Simulation summary

[r2SCAN meta-GGA] ErGe2Rh2 (I4/mmm): rhodium electric field gradient (V_zz) = -1.63 ×10²¹ V/m², EFG asymmetry (Rh) = 0.00, germanium electric field gradient (V_zz) = 3.13 ×10²¹ V/m², EFG asymmetry (Ge) = 0.00, magnitude of e²qQ/h at the Ge site = 14.8 MHz, Ge NQR frequency ν_NQR (highest line) = 2.47 MHz
[r2SCAN meta-GGA] CuTa2Zn3 (P63/mmc): tantalum electric field gradient (V_zz) = 2.00 ×10²¹ V/m², EFG asymmetry (Ta) = 0.00, magnitude of e²qQ/h at the Ta site = 153 MHz, Ta NQR frequency ν_NQR (highest line) = 32.9 MHz, copper electric field gradient (V_zz) = 2.87 ×10²¹ V/m², EFG asymmetry (Cu) = 0.00
[r²SCAN+U] CaF8Li2Np (C2): calcium electric field gradient (V_zz) = -0.97 ×10²¹ V/m², EFG asymmetry (Ca) = 0.38, magnitude of e²qQ/h at the Ca site = 0.958 MHz, Ca NQR frequency ν_NQR (highest line) = 0.202 MHz
[r2SCAN meta-GGA] Au2Ba6CuRh (R3): rhodium electric field gradient (V_zz) = -0.02 ×10²¹ V/m², copper electric field gradient (V_zz) = -0.29 ×10²¹ V/m², EFG asymmetry (Cu) = 0.00, magnitude of e²qQ/h at the Cu site = 1.54 MHz, Cu NQR frequency ν_NQR (highest line) = 0.772 MHz
[r2SCAN meta-GGA] MgZn5Zr6 (Immm): magnesium electric field gradient (V_zz) = -0.18 ×10²¹ V/m², EFG asymmetry (Mg) = 0.33, magnitude of e²qQ/h at the Mg site = 0.856 MHz, Mg NQR frequency ν_NQR (highest line) = 0.252 MHz
[r2SCAN meta-GGA] BLaNi3Pt (P6/mmm): nickel electric field gradient (V_zz) = 3.61 ×10²¹ V/m², EFG asymmetry (Ni) = 0.44, magnitude of e²qQ/h at the Ni site = 14.1 MHz, Ni NQR frequency ν_NQR (highest line) = 7.30 MHz, boron electric field gradient (V_zz) = -0.38 ×10²¹ V/m², EFG asymmetry (B) = 0.00
[r2SCAN meta-GGA] C3N3S2Zr8 (P-3m1): sulfur electric field gradient (V_zz) = 3.59 ×10²¹ V/m², EFG asymmetry (S) = 0.00, magnitude of e²qQ/h at the S site = 6.03 MHz, S NQR frequency ν_NQR (highest line) = 3.02 MHz
[r2SCAN meta-GGA] TiCrAs2 (P-3m1): titanium electric field gradient (V_zz) = -3.31 ×10²¹ V/m², EFG asymmetry (Ti) = 0.14, magnitude of e²qQ/h at the Ti site = 19.8 MHz, Ti NQR frequency ν_NQR (highest line) = 4.22 MHz, chromium electric field gradient (V_zz) = -1.98 ×10²¹ V/m², EFG asymmetry (Cr) = 0.49